[DFT-PBE] BaSrTi₂O₆ (P4mm), biaxial ε_∥ = -1.6%, (001) plane: a-axis lattice constant = 5.521 Å, c-axis lattice parameter = 4.208 Å, ρ = 5.396 g/cm3, mean nearest-neighbor separation = 2.056 Å, distance from oxygen to the closest atom in its first coordination shell = 1.818 Å, longest center-to-vertex distance in the O coordination polyhedron = 1.966 Å
[DFT (r2SCAN)] PbTiO₂S (P4/mmm): cell volume per atom = 15.4 Å³/atom
[DFT (LDA)] Sn7Ge3Si6 (Pm), +1.5% biaxial strain in the (010) plane: electronic DOS in a window of about ±0.4 eV centered on the Fermi energy = 0.166 states/eV per atom
[MACE-MPA-0 (machine-learned potential)] CuSbSe₂ (R3m), under 2 GPa pressure: cell volume per atom = 25.6 Å³/atom
[DFT (LDA)] Cs2Zn3N2Te (P6/mmm): E_f = -0.25 eV/atom
[PET-OMat-S (machine-learned potential)] ordered Sn₀.₂₅Si₀.₇₅C (P3m1), biaxial ε_∥ = +1%, (0001) plane: cell volume per atom = 12.1 Å³/atom
[DFT (LDA)] ordered Mo₀.₇₅W₀.₂₅S₂ (Imm2), biaxial ε_∥ = +1%, (010) plane: cell volume per atom = 17.2 Å³/atom
[DFT (LDA)] cubic HfO2 (Fm-3m): hole eff. mass (directional harmonic avg.) = 0.705 m0